a single Mo adatom on Cu(100) with Mg in a quarter of its top layer | transition-state theory on RPBE with r²SCAN+rVV10's prefactor (remark: not checked against measurements; the adatom is metastable, as it's lower once it enters or rearranges the surface; the added element's arrangement is assumed; the prefactor is assumed, and may be tenfold off) | rate per path of exchange with a surface atom (25 °C) 1.6 s⁻¹ | rate per path of exchange with a surface atom (100 °C) 460 s⁻¹ | rate per path of exchange with a surface atom (250 °C) 300000 s⁻¹ | rate per path of exchange with a surface atom (400 °C) 1.1e+07 s⁻¹